Computed values

| Crystal | Symmetry | Case | Theory | E_surf [J/m2] |
|---|---|---|---|---|
| Ti2CN | #59 | (001) facet, 12.0 Å thick | PET-OMat-S (machine-learned potential) | 3.58 |